{"formula": "ordered ZnSe0.5Te0.5", "sg": "P3m1, #156", "case": "4 GPa", "xc": "MACE-MPA-0 (machine-learned potential)", "average volume per atom [Å³/atom]": 24.9}
{"formula": "AlSc2InN4", "sg": "I4/mmm", "xc": "PBEsol", "bulk modulus B0 [GPa]": 209}
{"formula": "Ge2VSbSe5", "sg": "P3m1", "xc": "optB88-vdW", "magnetic moment per atom [μB per atom]": 0.22}
{"formula": "hcp Cu", "xc": "PBE", "remark": "without LO-TO splitting", "highest optical phonon frequency at Γ [cm⁻¹]": 240}
{"formula": "NbW2CN2", "sg": "P-6m2, #187", "case": "-1.6% isotropic strain within the (0001) plane", "xc": "PBEsol", "relative change in the (0001) interplanar spacing [%]": 0.788}
{"formula": "NbZr2O6", "sg": "Immm", "xc": "SevenNet-0 (machine-learned potential)", "min. optical phonon freq. at Γ (imag. as negative) [cm⁻¹]": 63.07}
{"formula": "WVC2", "sg": "Pmm2, #25", "xc": "LDA", "calculated band-gap energy [eV]": 0.00}
{"formula": "Cs2SnBr6", "sg": "Fm-3m, #225", "case": "using the Cs2SnI6 cell parameters", "xc": "LDA", "bulk modulus B0 [GPa]": 2}
{"formula": "spinel ZnCr2S4", "sg": "Fd-3m, #227", "case": "FM state", "xc": "PBE+U", "largest local spin magnetic moment μ_spin [μB]": 2.972}
{"formula": "La3GeN3O2", "sg": "Fmm2, #42", "xc": "PBEsol", "ΔHf [eV atom⁻¹]": -1.93}
{"formula": "Ga3AlAs3Sb", "sg": "Cm, #8", "case": "under +1.8% shear between [010] and [100]", "xc": "MACE-MPA-0 (machine-learned potential)", "energy difference ΔE with respect to the unstrained lattice [meV/atom]": 0.534, "shearing stress [GPa]": 0.382}
{"formula": "ZrWSi4", "sg": "F222, #22", "xc": "LDA", "average volume per atom [Å³/atom]": 14.5}
{"formula": "TaAs", "sg": "P63mc", "xc": "PW91", "mean density of states in a window of roughly ±0.2 eV centred on EF [states/eV per atom]": 0.752, "mean magnitude of the group velocity on the Fermi surface [10⁵ m/s]": 2.396}
{"formula": "purple gold (AuAl2)", "case": "[001] axis strained uniaxially by +0.8%", "xc": "PBEsol", "min. optical phonon freq. at Γ (imag. as negative) [cm⁻¹]": 228.7}
{"formula": "B2AlSb3", "sg": "I-4m2, #119", "xc": "PBEsol", "ρ [g/cm3]": 5.355, "mean nearest-neighbour distance [angstrom]": 2.364, "a-axis length [angstrom]": 3.885, "cell length c [angstrom]": 17.01, "mean bond length between the B site and its 4 nearest neighbours [angstrom]": 2.318}
{"formula": "ordered In0.5Al0.5N", "sg": "P3m1, #156", "case": "-2% isotropic strain within the (11-20) plane", "xc": "PBEsol", "remark": "doubtful", "εs": 10.5}